Calculated properties

r²SCAN-D4/SMD//B3LYP-D4 run on aqueous Sn–N bond cleavage by HF and H₃O⁺ in the Sn(OH)₃-NHSn(OH)₃ cluster model of an oxidized tin nitride surface, 3 further explicit waters, etchant at 1 mol/L, its parts already together, a path on which the metal first binds the new group (remark: this method missed its lab check; the metal has fewer neighbors than in many solids, so may react far more easily than its film; the metal may hold too few waters; ωB97M-V's barriers on metals are below measured ones; forms with a further bridge, which can be much lower, were left out) finished: log10(k_Eyring/s⁻¹) per bond at 25 °C with 1 mol/L pre-associated etchant = -1.1
PBEsol on r²SCAN geometries run on TiC (titanium monocarbide) (Fm3̄m, #225), Ta_Ti, rich limits set by the pure elements or spontaneous vacancies, ignoring other compounds (remark: not checked against measurements) finished: defect formation energy of dissolved Ta, Ti-rich chemical potentials, bulk Ta reference = -1.28 eV, defect formation energy of dissolved Ta, C-rich chemical potentials, bulk Ta reference = -1.95 eV
r²SCAN+rVV10 run on a free-standing (011) film of 4 cation layers cut from polar orthorhombic (Pca21) Hf0.5Zr0.5O2, polar axis c, Hf and Zr in alternate planes, with 3 H2O taken up on each face and 1 × (H⁺ taken off on the positive face and H⁺ added on the negative face) per 37 Å² cell (remark: not checked against measurements; some molecules are loosely bound and turn easily; sensitive to the arrangement of H; the k-mesh can miss a band edge) finished: bulk-referenced electron affinity (negative polarization face) = 2.04 eV
PBEsol run on rutile TiO2 with 1 Sc for Ti and 1 V for Ti in 16 formula units, lowest arrangement found, stress-free, space group Cm, the ideal rutile cell's axes a ≤ b (remark: the same calculation in r2SCAN+rVV10 missed its lab check; the cell is polar, so this may be a frozen ferroelectric's response; undoped rutile TiO2 comes out much too soft) finished: frequency of the a-polarised soft phonon = 53 cm^-1, polar soft-mode frequency ωSM along b = 53 cm^-1, soft TO mode frequency for E ∥ c = 53 cm^-1, soft-mode fraction of the ionic dielectric constant along a = 0.28, Δε_soft/ε_ion along b = 0.28, soft-mode fraction of the ionic dielectric constant along c = 0.25
DD-PBE0 on HSE06 geometries run on sapphire (aluminium oxide), Ge_Al-Y_Al, charge 0, spin 1/2, about C3 symmetry, nucleus: Ge with 6 O at 1.98 to 2.12 Å, part of the defect and with the most spin (remark: this charge is never the stable one) finished: CQ(⁷³Ge) = -9.98 MHz, spin density integrated over the atom's Voronoi cell = 0.395 electrons
rev-vdW-DF2 run on α-cristobalite SiO₂(101) with a single-silanol density of 4.9 nm⁻², band of the O-H stretch of OH bonded to Si (the lower in wavenumber of 2 such; one mode per cell) at the reacting site after the step Y-O-H* + HfCl4 → Y-O-HfCl3* + HCl (earlier: YCp3 binds at O-H and loses Cp as CpH, then H2O replaces the grafted group's Cp with OH, releasing CpH (twice)), 1.6 nm² cell (remark: such values missed their lab check in r2SCAN+rVV10; one OH had gained or lost an atom beforehand, which the equation doesn't show; the product may have lower forms) finished: harmonic wavenumber = 3622 cm^-1
rev-vdW-DF2 run on SiH₂I₂/Si-terminated NbSi₂(101̄2) with an Cl precoverage of 9.1 nm⁻², 1.53 nm² cell (remark: the surface itself rearranges; the layer rearranges into a lower form than its reference; it may split as it lands; the layer has a lower arrangement that the search missed; the search may have missed a lower arrangement of the layer; may include a further rebuilding of the surface) finished: I-Si bond length of the adsorbed species = 2.45 Å, longest Si–H bond in the adsorbed species = 1.49 Å
LDA run on non-polar orthorhombic (Pbcn) HfO2 with Ti on 6.25% of the cation sites, clamped to the polar phase's (001) plane at +1% biaxial strain, in its own lowest orientation, one quasi-random Hf30Ti2O64 cell (remark: not checked against measurements) finished: smallest pseudocubic lattice constant = 5.008 Å, intermediate pseudocubic lattice parameter = 5.222 Å, length of the longest pseudocubic cell edge = 5.493 Å
LAK on r²SCAN geometries run on ZnTe (F-43m) with Cl on 1.56% of the Te sites (2.8×10²⁰ cm⁻³), periodic array of neutral dopants, at the undoped r2SCAN+rVV10 lattice, no spin-orbit coupling (remark: not checked against measurements) finished: doping-induced valence band edge shift (aligned at the host cores) = -0.031 eV, remaining spectral weight at the top of the valence band = 97 %, Cl character at the top of the valence band = 0.2 %
r²SCAN run on RuSi (Pm-3m), dissolved Ir, rich limits set by the pure elements or spontaneous vacancies, ignoring other compounds (remark: not checked against measurements) finished: Q_int (equilibrium, Ru-rich, from the most stable site) = 8.79 eV, Q_int (equilibrium, Si-rich, from the most stable site) = 9.05 eV
HSE06 run on V_O with 2 added F near the a-HfO₂/a-InGaZnO₄ interface, 2.0 Å into the amorphous InGaZnO4 from interface 2 (remark: one site in one model; a nearby site is lower; a lower state of another sort isn't counted; a lower structure may be missing; the defect moves or rebonds away from this site; not checked against measurements) finished: BE (positive if bound) vs. 2 separate interstitial F 5.0 Å into a-InGaZnO₄, EF set at the a-InGaZnO₄ VBM = 5.15 eV, binding energy relative to 2 separated F interstitials 5.0 Å deep in amorphous InGaZnO₄ (positive for binding), with the Fermi level at the a-InGaZnO₄ midgap = 2.53 eV
harmonic transition-state theory on optB88-vdW//rev-vdW-DF2 run on CF₂CCHCCF* → CCCHCCF₂* + F* on θ-CuAl₂(101) (Al/Cu-terminated) (remark: the same calculation in rev-vdW-DF2 missed its lab check on barriers; the surface itself rearranges) finished: decadic logarithm of the forward rate coefficient in s⁻¹ at 200 °C = 5.9, decadic logarithm of the forward rate coefficient in s⁻¹ at 300 °C = 7.2, decadic logarithm of the forward rate coefficient in s⁻¹ at 400 °C = 8.1, log10(k_rev/s⁻¹) at 300 °C, per site at unit coverages = -10.0, log10 γ at 300 °C, γ = reaction probability per gas-surface collision = 0.0
rev-vdW-DF2//r²SCAN+rVV10 run on clean Y₂O₃(111), bixbyite (D5_3) structure, reaction Y* + 3 HCl(g) + 2 N2H4(g) → Y vacancy holding 3 H + YCl3(N2H4)2(g) at a top Y atom (originally bonded to 5 O), 1.94 nm² cell (remark: not checked against measurements) finished: net reaction energy per atom removed = -2.85 eV
rev-vdW-DF2 run on SiH₂CH₃ on Co/Si-terminated CoSi(100) + 0.6 iPr-dad/nm² precoverage, 1.56 nm² cell, iPr-dad: 1,4-diisopropyl-1,4-diazabutadiene (remark: this method missed its lab check on clean surfaces; the clean surface's cell may differ in width) finished: ΔE_ads relative to the clean surface (positive = weaker adsorption) = -0.16 eV
a mean-field microkinetic model on r²SCAN+rVV10//rev-vdW-DF2 (worse than guessing on published processes) run on two-step thermal ALD of TiSi₂ on Si/Ti-terminated C54-TiSi₂(131) (axes a < b < c) (Ti(CH₃CH(CH₃)O)4 pulse, then SiH₃CH₃ pulse), doses: 10 Pa for 2 s then 100 Pa for 10 s, with 5 s purges (remark: this model missed its lab check; growth from the precursor alone may be false; the model has no sink for the precursor's carbon, so any that stays limits growth; saturation is unsure, as dense layers rebuild the surface; no growth of TiSi2, with solid SiC favoured; that may be false, as this functional puts deposition too far uphill; not yet steady) finished: net GPC (Si, 300 °C) = 0.00 atoms/nm², net GPC (Ti, 300 °C) = 0.00 atoms/nm²
HSE06 on r²SCAN geometries run on an extra W atom in amorphous HfO2, charge +1, Fermi level at mid-gap, mean over cells' lowest sites (remark: not checked against measurements; a learned potential made the glass; an electronic state is unsure; the glass settled further in some cells) finished: solution energy relative to a free tungsten atom = -4.09 eV
r²SCAN+rVV10//rev-vdW-DF2 run on the reaction MoBr4* → MoBr3* + Br* on Si-terminated tetragonal MoSi2(112) precovered with 6.5 Br per nm², 1.24 nm² cell (remark: the same calculation in rev-vdW-DF2 missed its lab check on clean surfaces' barriers; the surface itself rearranges; the layer has a lower arrangement that the search missed; the saddle has no imaginary mode on a rigid slab; the layer rearranges into a higher form than its reference, and a lower one may exist; getting through the layer probably has a higher barrier) finished: forward barrier Ea,fwd, referenced to the adsorbed reactant = 2.02 eV
ωB97X-D3(BJ) run on gaseous As(NH2)(OtBu)2⁺, doublet, cation of: aminobis(tert-butoxy)arsine finished: lowest Hirshfeld spin population on one tert-butoxo ligand = 0.14, highest Hirshfeld spin population on one tert-butoxo ligand = 0.20
RPBE run on diffusion of the pair of substitutional Al and a vacancy on Ti sites along the Σ11 (113)[1-10] symmetric tilt grain boundary in rock-salt TiN (remark: not checked against measurements) finished: [332̄] migration barrier = 2.83 eV
rev-vdW-DF2 run on pristine (111) facet of Al, ordered monolayer of the phosphonic acid C4H11O3P (R-PO(OH)2 → RPO3* + H2, R = butyl), 3.63 molecules per nm², 1 per cell (remark: not checked against measurements) finished: φ (uncoated substrate) = 4.25 eV
HSE06 run on fluorine substituting for oxygen in amorphous indium gallium zinc oxide (In:Ga:Zn = 2:3:1), mean over 3 sites with 2 In + 1 Ga around the defect's anion, Fermi level at the conduction band minimum, against ½F2 and ½O2 (remark: a learned potential made the glass; not checked against measurements) finished: E_form, charge state +1 = -0.80 eV
LAK on r²SCAN geometries run on non-crystalline Ga-Zn oxide of metal composition Ga:Zn = 5:1, Ga atom (bonded to 5 O; 3.24 Å from the defect) at an O vacancy with one H 2.8 Å away (charge -1; as H on metal; the missing O was bonded to 3 Ga; the metals nearest to the vacant site are Ga at 1.5 Å, Ga at 1.6 Å, Ga at 2.3 Å, Ga at 2.9 Å and Ga at 3.1 Å) (remark: such values missed their lab check; a learned potential made the glass; metals trap two of the electrons) finished: ⁷¹Ga QCC (C_Q) = 19.4 MHz
r²SCAN with semicore states run on non-crystalline Ga-Zn oxide of metal composition Ga:Zn = 1:2, O atom (bonded to 1 Ga and 3 Zn at 1.84 to 2.19 Å), defect-free, quenched sample 5 (remark: such values missed their lab check; a learned potential made the glass) finished: NQCC C_Q for ¹⁷O = -2.07 MHz
r²SCAN run on non-crystalline In-Ga oxide of metal composition In:Ga = 1:5, Ga atom (neighbours O at 1.90, 1.91 and 1.93 Å; H at 1.54 Å; nearest metal Ga at 2.86 Å; 1.54 Å from the defect) at interstitial H (charge -1; as H on metal; nearest metals Ga at 1.5 Å, Ga at 3.0 Å, Ga at 3.0 Å, Ga at 3.2 Å and Ga at 3.3 Å) (remark: such values missed their lab check; a learned potential made the glass; usually not the lowest form at this charge) finished: ⁷¹Ga QCC (C_Q) = 35.1 MHz, η (EFG) = 0.84